formula	symmetry	functional	formation energy [eV/atom]
K2LiCuF6	Fm-3m	DFT-r2SCAN	-2.6
cubic double perovskite Sr₂GaSbO₆	-	DFT-HSE06	-2.3
ZnWN₂	P6₃mc	DFT-HSE06	-0.3
Ti₂O₃(OH)₂·2H₂O	C2/m	r2SCAN+rVV10	-2.0